DFT results

At the HSE06 on r²SCAN+rVV10 geometries level, antiparallel bilayer PtSe₂ with AbC AcB stacking (stacking written from the bottom layer up, anion sites capitalized) (remark: not checked against measurements) shows a computed VBM–CBM gap of 1.22 eV.